Calculated properties

Task: estimate the ωB97M-V/SMD//B3LYP-D4 result for the aqueous cleavage of the Ge-O bond of GeH(GeH3)2-OH (a cluster model of germanium) by HF with H3O⁺ (3 more waters included explicitly, 1 mol dm⁻³ etchant with its components already associated, proceeds associatively) (remark: this method missed its lab check; rough, as its top isn't a saddle).
Answer: Gibbs energy of activation at 25 °C taken as the largest increase from the reactants or any preceding minimum 10.1 kJ/mol and log10 k (Eyring, per bond, k in s⁻¹, 25 °C, 1 M preassociated etchant) 11.0

Task: estimate the r2SCAN meta-GGA result for a Zn atom (bonded to 3 O; to 4 O without the defect; 3.48 Å from the defect) at interstitial H (charge -1; as a hydroxyl; nearest metals Ga at 2.4 Å, Ga at 2.5 Å, Ga at 2.5 Å, Ga at 2.7 Å and In at 3.3 Å) in a-In–Ga–Zn–O with cation ratio In:Ga:Zn = 1:3:2 (remark: not checked against measurements; a learned potential made the glass; it may ionize in a larger cell; metals trap two of the electrons, and in HSE06 such forms are almost never as stable as charge +1; without the cell's charged background, about 0.2 eV higher per unit of positive charge; with the core hole its sign may differ).
Answer: Zn 1s binding energy shift without final-state effects, relative to the Zn average in the defect-free film 0.87 eV and initial-state ΔBE(Zn 1s) vs. the same atom without the defect 0.71 eV